First-principles data

According to DFT-r2SCAN, rhombohedral B6CaO12Pb2 (#148) has a directionally averaged hole effective mass (harmonic mean) of 1.581 m₀ and a median of the energy distribution of optical transitions of 9.343 eV.
According to DFT-PBEsol, orthorhombic RuSiTi (#62) ([010] axis strained uniaxially by -2%) has an elastic strain energy of 3.004 meV atom⁻¹ and a uniaxial tensile stress (negative in compression) of -3.237 GPa.
At the MACE-MPA-0+D3(BJ) (machine-learned potential) level, stannite Cu2CdSnS4 (I-42m) (-1% uniaxial strain along [100]) shows an elastic strain energy of 0.200 meV atom⁻¹ and a uniaxial tensile stress (negative in compression) of -0.302 GPa.
According to DFT (LDA), tetragonal SZr (#129) ((110) plane strained biaxially by -1.5%) has a DOS within ~0.2 eV of EF of 0.687 states/eV per atom and a Fermi-surface average of vF of 4.689 10⁵ m/s.